Crystal  Symmetry  Case  Functional  Remark  Result
wurtzite beryllia  P63mc  nickel at the beryllium position  HSE06  this method missed its lab check on levels  ZPL energy for hole capture by the -1 charge state 5.63 eV; reorganisation energy λ for hole capture by a centre of charge -1 1.03 eV; average vibrational quantum for hole capture by a center of charge -1 111 meV; lower bound on the Huang–Rhys factor S for hole capture in charge state -1 9.3; classical barrier ΔEb for non-radiative hole capture in the -1 charge state 5.12 eV; photoluminescence peak energy for radiative recombination of a valence-band hole with the defect in charge state -1 4.60 eV
o-hafnia  Pca21  tantalum at the hafnium position  DD-RSH-CAM  this method missed its lab check on levels  ZPL energy for hole capture by the 0 charge state 5.31 eV; reorganisation energy λ for hole capture by a centre of charge 0 0.98 eV; average vibrational quantum for hole capture by a center of charge 0 79 meV; lower bound on the Huang–Rhys factor S for hole capture in charge state 0 12.5; classical barrier ΔEb for non-radiative hole capture in the 0 charge state 4.78 eV; photoluminescence peak energy for radiative recombination of a valence-band hole with the defect in charge state 0 4.33 eV
α-quartz germania  P3121  magnesium at the germanium position  HSE06  -  0–0 transition energy for electron capture starting from charge state -1 2.98 eV; Franck–Condon relaxation energy on electron trapping by the -1 charge state 1.24 eV; mean energy of the phonons coupled to electron capture by a center of charge -1 68 meV; Huang–Rhys factor S (lower bound, electron capture, q = -1) 18.1; classical barrier for nonradiative electron capture in the -1 charge state 0.61 eV; PL band maximum ħω_max for radiative capture of a CBM electron in charge state -1 1.74 eV
rutile titania  -  platinum at the titanium position  HSE06  -  0–0 transition energy for electron capture starting from charge state +1 2.73 eV; Franck–Condon relaxation energy on electron trapping by the +1 charge state 0.83 eV; mean energy of the phonons coupled to electron capture by a center of charge +1 77 meV; Huang–Rhys factor S (lower bound, electron capture, q = +1) 10.7; classical barrier for nonradiative electron capture in the +1 charge state 1.10 eV; PL band maximum ħω_max for radiative capture of a CBM electron in charge state +1 1.90 eV
InAl7N8  Cm  Be on Al's site, an ordered alloy, on the 4b site with 4 N neighbours at a mean 1.89 Å  DD-RSH-CAM  a lower state may be missing; this method missed its lab check on levels  0–0 transition energy for electron capture starting from charge state 0 3.53 eV; Franck–Condon relaxation energy on electron trapping by the 0 charge state 1.20 eV; mean energy of the phonons coupled to electron capture by a center of charge 0 64 meV; Huang–Rhys factor S (lower bound, electron capture, q = 0) 18.8; classical barrier for nonradiative electron capture in the 0 charge state 1.14 eV; PL band maximum ħω_max for radiative capture of a CBM electron in charge state 0 2.34 eV
diamond-cubic germanium  Fd-3m  palladium substitutional  HSE06  an unsure finite-size correction; this method missed its lab check on levels  ZPL energy for hole capture by the -1 charge state 0.47 eV; reorganisation energy λ for hole capture by a centre of charge -1 0.16 eV; average vibrational quantum for hole capture by a center of charge -1 23 meV; lower bound on the Huang–Rhys factor S for hole capture in charge state -1 6.9; classical barrier ΔEb for non-radiative hole capture in the -1 charge state 0.15 eV; photoluminescence peak energy for radiative recombination of a valence-band hole with the defect in charge state -1 0.31 eV
C  Fd-3m  Re on C's site  DD-RSH-CAM  not converged with the cell's size  ZPL energy for hole capture by the -1 charge state 3.32 eV; reorganisation energy λ for hole capture by a centre of charge -1 0.04 eV; photoluminescence peak energy for radiative recombination of a valence-band hole with the defect in charge state -1 3.28 eV; photoluminescence linewidth at 300 K for recombination of a valence-band hole with the defect in charge state -1 0.11 eV
ordered Sc0.125Al0.875N  Cm  chromium at the aluminum position, ordered compound, not a random alloy, Wyckoff site 2a, 4 × N at d_avg = 1.91 Å  r²SCAN with HSE06 band edges  this method missed its lab check on levels  ZPL energy for hole capture by the 0 charge state 2.77 eV; reorganisation energy λ for hole capture by a centre of charge 0 0.73 eV; average vibrational quantum for hole capture by a center of charge 0 79 meV; lower bound on the Huang–Rhys factor S for hole capture in charge state 0 9.3; classical barrier ΔEb for non-radiative hole capture in the 0 charge state 1.41 eV; photoluminescence linewidth at 300 K for recombination of a valence-band hole with the defect in charge state 0 0.59 eV
α-Si3N4  P31c  interstitial Ta  r²SCAN with HSE06 band edges  a lower state may be missing  0–0 transition energy for electron capture starting from charge state +2 3.35 eV; Franck–Condon relaxation energy on electron trapping by the +2 charge state 0.53 eV; mean energy of the phonons coupled to electron capture by a center of charge +2 82 meV; Huang–Rhys factor S (lower bound, electron capture, q = +2) 6.5; classical barrier for nonradiative electron capture in the +2 charge state 3.77 eV; PL band width W(300 K) for electron capture by the +2 state 0.51 eV
2H-molybdenum disulphide  -  ruthenium at the molybdenum position  HSE06  -  0–0 transition energy for electron capture starting from charge state +1 1.13 eV; Franck–Condon relaxation energy on electron trapping by the +1 charge state 0.21 eV; mean energy of the phonons coupled to electron capture by a center of charge +1 23 meV; Huang–Rhys factor S (lower bound, electron capture, q = +1) 8.9; classical barrier for nonradiative electron capture in the +1 charge state 1.04 eV; PL band maximum ħω_max for radiative capture of a CBM electron in charge state +1 0.92 eV
ordered Hf0.5Zr0.5O2  Cmmm  silicon at the zirconium position  r²SCAN with HSE06 band edges + a polaron self-interaction correction  -  0–0 transition energy for electron capture starting from charge state +1 4.30 eV; Franck–Condon relaxation energy on electron trapping by the +1 charge state 1.30 eV; mean energy of the phonons coupled to electron capture by a center of charge +1 55 meV; Huang–Rhys factor S (lower bound, electron capture, q = +1) 23.5; classical barrier for nonradiative electron capture in the +1 charge state 1.74 eV; PL band width W(300 K) for electron capture by the +1 state 0.71 eV
tetragonal BTO  -  interstitial chromium atom  DD-RSH-CAM  the perfect host is probably unstable at 0 K; a lower state may be missing; this method missed its lab check on levels  0–0 transition energy for electron capture starting from charge state +3 2.62 eV; Franck–Condon relaxation energy on electron trapping by the +3 charge state 1.19 eV; mean energy of the phonons coupled to electron capture by a center of charge +3 83 meV; Huang–Rhys factor S (lower bound, electron capture, q = +3) 14.3; classical barrier for nonradiative electron capture in the +3 charge state 0.43 eV; PL band maximum ħω_max for radiative capture of a CBM electron in charge state +3 1.44 eV
ZnTe (zinc telluride)  F-43m  interstitial ruthenium atom  r²SCAN+rVV10 with HSE06 band edges  a lower state may be missing  0–0 transition energy for electron capture starting from charge state +1 1.56 eV; Franck–Condon relaxation energy on electron trapping by the +1 charge state 0.29 eV; mean energy of the phonons coupled to electron capture by a center of charge +1 15 meV; Huang–Rhys factor S (lower bound, electron capture, q = +1) 19.9; classical barrier for nonradiative electron capture in the +1 charge state 1.36 eV; PL band width W(300 K) for electron capture by the +1 state 0.29 eV
3C-SiC  F-43m  Nb on C's site  DD-RSH-CAM  a less sure level; a charge may not be stable  0–0 transition energy for electron capture starting from charge state +2 1.58 eV; Franck–Condon relaxation energy on electron trapping by the +2 charge state 0.42 eV; mean energy of the phonons coupled to electron capture by a center of charge +2 57 meV; Huang–Rhys factor S (lower bound, electron capture, q = +2) 7.5; classical barrier for nonradiative electron capture in the +2 charge state 0.80 eV; PL band maximum ħω_max for radiative capture of a CBM electron in charge state +2 1.16 eV
CuAu-ordered Ga0.5Al0.5As  P-4m2  tungsten at the gallium position, chemically ordered alloy  DD-RSH-CAM  -  ZPL energy for hole capture by the 0 charge state 1.21 eV; reorganisation energy λ for hole capture by a centre of charge 0 0.13 eV; average vibrational quantum for hole capture by a center of charge 0 29 meV; lower bound on the Huang–Rhys factor S for hole capture in charge state 0 4.3; classical barrier ΔEb for non-radiative hole capture in the 0 charge state 2.34 eV; photoluminescence peak energy for radiative recombination of a valence-band hole with the defect in charge state 0 1.09 eV
Ta3N5 (tantalum(V) nitride)  Cmcm  interstitial chlorine atom  r²SCAN with HSE06 band edges  a lower state may be missing  0–0 transition energy for electron capture starting from charge state 0 1.57 eV; Franck–Condon relaxation energy on electron trapping by the 0 charge state 1.05 eV; mean energy of the phonons coupled to electron capture by a center of charge 0 40 meV; Huang–Rhys factor S (lower bound, electron capture, q = 0) 26.2; classical barrier for nonradiative electron capture in the 0 charge state 0.06 eV